First-principles data

YCu8 [R-3m] by DFT (r2SCAN) => B<sub>0</sub> 132 GPa
Hf<sub>2</sub>Ta<sub>4</sub>C<sub>5</sub> (hafnium tantalum carbide) [C2/c] by DFT (r2SCAN) => B<sub>0</sub> 255 GPa
Ti2Sb3S4 [P-1] by r2SCAN+D4 => B<sub>0</sub> 31 GPa
Y<sub>2</sub>ZrN<sub>3</sub> (yttrium zirconium nitride) [P6<sub>3</sub>/mmc] by DFT (r2SCAN) => B<sub>0</sub> 196 GPa
Hf<sub>12</sub>TlPbGe<sub>4</sub>C<sub>6</sub> [P3] by DFT (r2SCAN) => B<sub>0</sub> 149 GPa
LaIn<sub>3</sub> intermetallic [Pm-3m] by DFT (r2SCAN) => B<sub>0</sub> 55 GPa
TiNbCN [P4/mmm] by DFT (r2SCAN) => B<sub>0</sub> 302 GPa
InAlN<sub>2</sub> (indium aluminum nitride) [Cm] by r2SCAN+rVV10 => B<sub>0</sub> 175 GPa
DyPaO<sub>4</sub> (dysprosium protactinium oxide) [I4<sub>1</sub>/amd] by DFT (r2SCAN) => B<sub>0</sub> 214 GPa
TlBO<sub>3</sub> [R-3c] by DFT (r2SCAN) => B<sub>0</sub> 143 GPa
CsNiV3O9 [P-6c2] by DFT-PBEsol => B<sub>0</sub> 51 GPa
Mo<sub>17</sub>O<sub>24</sub> (molybdenum oxide) [R-3] by r2SCAN+U => B<sub>0</sub> 184 GPa
CoTe (cobalt telluride) [R3m] by DFT (r2SCAN) => B<sub>0</sub> 58 GPa
Nb<sub>3</sub>Re<sub>2</sub>Sn<sub>2</sub> intermetallic [I4/mmm] by DFT (r2SCAN) => B<sub>0</sub> 151 GPa
Ho<sub>3</sub>Pt<sub>2</sub> intermetallic [C2/m] by DFT (r2SCAN) => B<sub>0</sub> 73 GPa
CaCu<sub>2</sub>O<sub>4</sub> (calcium copper oxide) [Ibam] by DFT (r2SCAN) => B<sub>0</sub> 64 GPa